| Formula | Symmetry | Case | Theory | Remark | ΔE_sub [eV] |
|---|---|---|---|---|---|
| Cu2 Sn1 Te3 | Cm | Mg_{Cu} defect, on 1 of 10 sublattice sites | r²SCAN | - | -1.1 |
| AgGa3As2Se2 | P-4m2 | Hg substituting for Ag, 1 in 4 | DFT-LDA | doubtful: it includes the strain energy of another functional's geometry | 0.2 |
| YRu4P2 | P42/mnm | Os substituting for Ru, 1 in 16 | HSE | - | 0.5 |
| In1 Ru2 Y3 | P4/mmm | Pb_{In} defect, on 1 of 4 sublattice sites | PET-MAD-S 1.6 (machine-learned potential) | - | 0.2 |
| Be1 Na1 Sb1 | P63/mmc | Ge_{Sb} defect, on 1 of 8 sublattice sites | GGA-PBEsol | doubtful | 1.1 |
| Al2 B1 In1 N4 | P-42m | Sc_{In} defect, on 1 of 8 sublattice sites | MACE-MPA-0 (machine-learned potential) | - | -3.1 |
| β-Nb2C | - | Sn_{Nb} defect, on 1 of 18 sublattice sites | HSE | doubtful: it includes the strain energy of another functional's geometry | 3.4 |
| In2Al5Sb7 | I-4m2 | Si substituting for Al (site 3 of 3), 1 in 10 | optB88-vdW | - | 1.8 |
| N2 P1 Zr4 | Cmcm | C_{N} defect, on 1 of 8 sublattice sites | r2SCAN+D3(BJ) | - | 1.6 |
| Ag3 Al5 | P4mm | Ge_{Al} defect (site 5 of 5), on 1 of 20 sublattice sites | SOGGA | - | 0.4 |
| I6 Ru1 Zr1 | P31m | Sc_{Zr} defect, on 1 of 6 sublattice sites | SCAN+rVV10 | doubtful: it includes the strain energy of another functional's geometry | -0.1 |
| Al3 Ga1 In2 P6 | Pm | Si_{In} defect (site 2 of 2), on 1 of 4 sublattice sites | r²SCAN | - | 1.3 |
| Ag2 Be1 S4 Sn1 | I-42m | Ga_{Sn} defect, on 1 of 4 sublattice sites | PET-MAD-S 1.6 (machine-learned potential) | - | -0.7 |
| Al3Cu2 | No. 164 | bismuth substitutional on aluminum (11-fold site), site fraction 1/18 | r2SCAN+SOC | doubtful: it includes the strain energy of another functional's geometry | 2.3 |
| Nb3 Se5 | P1 | S_{Se} defect (site 4 of 10), on 1 of 30 sublattice sites | r2SCAN+D3(BJ) | doubtful: it includes the strain energy of another functional's geometry | -0.5 |
| Ga1 Rh9 W2 | P4/mmm | In_{Ga} defect, on 1 of 4 sublattice sites | r2SCAN+D3(BJ)-ATM | - | 0.4 |
| Bi2 Ca1 O6 Ti1 | R3 | Hf_{Bi} defect (3-fold site), on 1 of 6 sublattice sites | HSE | doubtful: two programs disagree under PBEsol | -5.5 |
| Cr3Si-type Mo3Pt | - | Au_{Pt} defect, on 1 of 8 sublattice sites | r2SCAN+rVV10 | - | 1.1 |
| Ca1 Ge1 Sr1 | P31m | Zr_{Sr} defect, on 1 of 9 sublattice sites | GGA-PBEsol | - | 1.7 |
| Pd3Se2 | Cmcm | Br substituting for Se (8-fold site), 1 in 12 | r²SCAN | - | 0.4 |
| Ga2 Te5 | I4/m | Ge_{Te} defect (4-fold site), on 1 of 20 sublattice sites | r2SCAN+rVV10 | - | 0.7 |
| A15 V3Au | - | Pd_{Au} defect, on 1 of 8 sublattice sites | r2SCAN+D3(BJ)-ATM | - | -0.7 |
| Sr2PtCu3Ge4 | C222 | Al substituting for Ge (site 3 of 3), 1 in 12 | HSE | - | 0.0 |
| Co4 Ga3 Mg1 | R-3m | In_{Ga} defect (8-fold site), on 1 of 12 sublattice sites | r²SCAN | doubtful: two programs disagree under PBEsol | 1.3 |
| A15 Nb3Te | - | N_{Te} defect, on 1 of 8 sublattice sites | mBEEF | doubtful: it includes the strain energy of another functional's geometry | 3.1 |
| Ga1 H1 Si1 Sr1 | P3m1 | Al_{Ga} defect, on 1 of 9 sublattice sites | DFT-LDA | doubtful: it includes the strain energy of another functional's geometry | -0.1 |
| NaCl-type InP | - | Te_{P} defect, on 1 of 27 sublattice sites | HSE | doubtful: it includes the strain energy of another functional's geometry | -0.5 |
| Co1 V7 | Im-3m | Zr_{V} defect (next to 8 V), on 1 of 28 sublattice sites | GGA-PBEsol | - | 1.3 |
| B4 ZnO | - | Te_{Zn} defect, on 1 of 18 sublattice sites | r²SCAN | - | 4.7 |
| Ir1 Y1 Zn1 | P31m | Sc_{Y} defect, on 1 of 9 sublattice sites | optPBE-vdW | doubtful: it includes the strain energy of another functional's geometry | 0.2 |
| N4 Ta2 Zn1 | I41/amd | Cu_{Zn} defect, on 1 of 4 sublattice sites | r²SCAN | - | 2.3 |
| Ag3 P1 Se4 | Pmn21 | S_{Se} defect (site 1 of 3), on 1 of 16 sublattice sites | vdW-DF3-opt2 | doubtful: it includes the strain energy of another functional's geometry | -0.4 |